Crystal  Symmetry  System  Theory  Remark  Result
monoclinic TaBiBa2O6  -  -1.5% uniaxial strain parallel to [010]  PBEsol  doubtful  harmonic average of the effective mass of holes over crystal directions 0.422 m₀
Ni2PdPt  #166  spin-polarized, FM  N12  -  electronic density of states near the Fermi level (within about 0.4 eV) 1.575 states/eV per atom; spin polarization P close to the Fermi level -39.05 %; highest spin moment of any atom 0.644 μB
Ni5Zn  #189  -  MACE-MPA-0 (machine-learned potential)  -  cell volume per atom 11.3 Å³ per atom
hafnium diselenide (HfSe2)  #194  -  WC  doubtful: it includes the strain energy of another functional's geometry  E_f -1.16 eV/atom